Computed values

Within DFT-r2SCAN, rhombohedral Ba2Pd3Ag14 [R-3m, #166] is found to have a V/N of 20.0 Å³ per atom.

tetragonal Cd2SiTe4 [I-4, #82] was studied in a search for surface states (r²SCAN+rVV10), where its calculated surface electronic gap from a semilocal exchange-correlation functional equals 1.05 eV.

Zr4WMoC2N2 [Pmma] was studied in DFT-r2SCAN, where its calculated band gap equals 0.00 eV.

hexagonal RbK2Pt8 [P63/mmc, #194] was studied in DFT-r2SCAN, where its calculated band gap equals 0.00 eV.

orthorhombic Li4CoFe3O8 [Pmma, #51] (ion: Li, by: vacancy, directions: 1) was studied in a search for hops corrected in HSE06 (with a learned potential, which alone relaxed some or all structures), where its Li vacancy migration barrier along the lowest-energy path (HSE06) equals 0.13 eV.

Within DFT-HSE06, triclinic Ag2BiBrClF3 [P-1, #2] is found to have a calculated smallest direct band-gap energy Eg,dir of 3.10 eV, a calculated band-gap energy (incl. SOC) of 3.05 eV, a density ρ of 4.97 g/cm^3 and an energy relative to competing phases of 32 meV per atom.

monoclinic Ba5SrMg2Si4O16 [P2, #3] was studied in DFT-r2SCAN, where its V/N equals 13.9 Å³ per atom.

orthorhombic copper(I) vanadate [Pnma, #62] was studied in r²SCAN+U, where its formation energy from the elements equals -1.28 eV/atom.

Within r²SCAN+rVV10, Bi4InTe7 [P-3m1] is found to have a formation energy from the elements of -0.28 eV/atom.

monoclinic ZrWTeO8 [P2, #3] was studied in DFT-r2SCAN, where its K0 equals 110 GPa.

orthorhombic Si5O4N4 [Pmc21, #26] was studied in DFT-r2SCAN, where its density ρ equals 2.78 g/cm^3, its energy relative to competing phases equals 4 meV per atom and its energy of cohesion equals 6.24 eV/atom.

Within DFT-r2SCAN, orthorhombic HfGe7O16 [Fmmm, #69] is found to have a r2SCAN electronic dielectric constant of 4.15.

Within DFT-r2SCAN, cubic Cu2Cr3IrSe8 [P4332, #212] is found to have a max. atomic moment of 2.86 Bohr magnetons, a magnetization of 0.33 T, an absolute value of the spin polarization at EF of 8 % and a magnetic energy difference ΔE = E_other − EFM (lowest-energy other order) of 20 meV per magnetic atom.

tetragonal Ti4RuO10(1 0 1) [P42/mnm, #136] was studied in DFT-r2SCAN, where its surface energy equals 1.21 J/m2.

Within DFT-r2SCAN, tetragonal Fe3NiAl4(3 0 1) [P4/mmm, #123] is found to have a workfunction of 4.44 eV.

monoclinic BeB12H12 [C2/m, #12] was studied in HSEsol, where its magnetic moment equals 0.00 Bohr magnetons per atom.